First-principles data

Within PBEsol ΔSCF on HSE06 geometries, a Si atom (bonded to 1 H at 1.48 Å and 3 C at 1.82 to 1.92 Å; 0.8 Å into the 4H-SiC from the interface) in a stack of SiO2/4H-SiC(11-20) (remark: atoms' shifts narrowly missed their lab check; one small model of the interface; the frozen core made Si's shifts 12% too large in test molecules) is found to have a Si 2p binding energy shift relative to the average inside the 4H-SiC of -0.30 eV, an initial-state component of the Si 2p BE shift (vs. mean BE inside the 4H-SiC) of -0.54 eV and a final-state term of ΔEB(Si 2p) relative to the mean line inside the 4H-SiC layer of 0.24 eV.

A Si atom (bonded to 2 O at 1.62 to 1.63 Å and 2 Si at 2.40 to 2.43 Å; 1.4 Å from the defect's centre; 0.1 Å into the amorphous SiO2 from the interface) at an O vacancy (charge 0; 1.4 Å into the amorphous SiO2 from the interface) in a stack of SiO2 on (001) silicon was studied in r2SCAN ΔSCF on HSE06 geometries (remark: atoms' shifts narrowly missed their lab check; one small model of the interface; the frozen core made Si's shifts 12% too large in test molecules; includes this model's interface dipole), where its silicon 2p core-electron binding energy relative to its average inside the Si with the defect absent equals 1.90 eV.